optB86b-vdW on r2SCAN geometries run on molybdenum monocarbide [No. 187], Ir atom occupying a C lattice site (remark: not checked against measurements; may not be converged with the cell's size) finished: solution energy of Ir relative to bulk Ir and diamond = 6.81 eV
PBEsol on rescaled r2SCAN geometries run on iridium oxide [No. 136], bound N–vacancy pair, with the vacancy on the O site,, N next to 3 Ir and 1 O, including the vacancy's formation, N taken from NH3 with release of H2, removed O referred to the pure element (remark: not checked against measurements) finished: solution energy E_sol excluding zero-point energy = 2.94 eV, energy of dissolution (r2SCAN ZPVE included) = 2.56 eV
optB86b-vdW on r2SCAN geometries run on Ni2Al3 [No. 164], Mg atom occupying a Ni lattice site (remark: not checked against measurements) finished: heat of solution of magnesium (references: bulk Mg and bulk Ni) = 2.59 eV
r2SCAN run on added Rh atom in a-Ta3N5, charge +2, Fermi level at mid-gap, mean over cells' lowest sites (remark: not checked against measurements; a learned potential made the glass) finished: formation energy in the Rh-rich limit (bulk Rh reference) = -0.24 eV, solution energy relative to a free Rh atom = -5.65 eV
r2SCAN run on vanadium nitride [No. 187], Mn atom occupying a vanadium lattice site, rich limits set by the pure elements or spontaneous vacancies, ignoring other compounds (remark: not checked against measurements) finished: solution energy of Mn under V-rich conditions, relative to bulk Mn = 2.32 eV, solution energy of Mn under N-rich conditions, relative to bulk Mn = -0.39 eV
optB86b-vdW on r2SCAN geometries run on molybdenum phosphide [No. 187], interstitial Fe (remark: not checked against measurements) finished: Fe defect formation energy (reference: elemental bulk Fe) = 3.01 eV
optB86b-vdW on r2SCAN geometries run on niobium disilicide [No. 180], interstitial Ti (remark: not checked against measurements) finished: Ti defect formation energy (reference: elemental bulk Ti) = 3.68 eV
optB86b-vdW on r2SCAN geometries run on Ti2CN [No. 141], interstitial Sn, an ordered alloy (remark: not checked against measurements; it pushes an atom of N off its site) finished: Sn defect formation energy (reference: elemental bulk Sn) = 12.22 eV
r2SCAN+rVV10 on r2SCAN geometries run on added Ni atom in a-La2O3, charge +1, Fermi level at mid-gap, mean over cells' lowest sites (remark: not checked against measurements; a learned potential made the glass; the glass settled further in some cells) finished: formation energy in the Ni-rich limit (bulk Ni reference) = 0.35 eV, solution energy relative to a free Ni atom = -4.50 eV
PBEsol on r2SCAN geometries run on Ta5N6 [No. 193], Ag atom occupying a N lattice site (remark: not checked against measurements) finished: solution energy of Ag relative to bulk Ag and N2 = 5.08 eV
r2SCAN run on an extra Ni atom in hydrogenated amorphous silicon carbonitride (SiCN:H) with 21% H, charge +2, Fermi level at mid-gap, mean over cells' lowest sites (remark: not checked against measurements; the glass is a bond-switching model; the guest binds to a flaw of the glass in some cells; the glass settled further in some cells) finished: formation energy in the Ni-rich limit (bulk Ni reference) = 2.07 eV, solution energy relative to a free Ni atom = -2.52 eV
rev-vdW-DF2 on r2SCAN+rVV10 geometries run on SiBCN (amorphous, 8 at% H, model formula Si28B24N54C8H10), one Xe atom, at one cell's lowest site, centred 3.09 Å from the nearest atom of the undisturbed glass, closest contact Xe to H 3.10 Å (remark: not checked against measurements; the glass is a bond-switching model) finished: E_sol (vs. free gas, < 0 if bound) = -0.54 eV
HSE06 on r2SCAN geometries run on an extra Y atom in amorphous silicon oxycarbide with 9% C and no H, charge 0, mean over cells' lowest sites (remark: not checked against measurements; the glass is a bond-switching model) finished: solution energy relative to a free Y atom = -4.38 eV
rev-vdW-DF2 on r2SCAN+rVV10 geometries run on H12Si108 model of a-Si:H with 10% H, one Xe atom, at one cell's lowest site, centred 2.34 Å from the nearest atom of the undisturbed glass, closest contact Xe to H 2.60 Å (remark: not checked against measurements; a learned potential made the glass) finished: E_sol (vs. free gas, < 0 if bound) = 0.37 eV
PBEsol on r2SCAN geometries run on TiN [Fm-3m], K on Ti's site (remark: not checked against measurements) finished: heat of solution of potassium (references: bulk K and bulk Ti) = 7.13 eV
optB86b-vdW on r2SCAN geometries run on IrAl [No. 221], Na atom occupying an Al lattice site (remark: not checked against measurements; may not be converged with the cell's size) finished: heat of solution of sodium (references: bulk Na and bulk Al) = 1.82 eV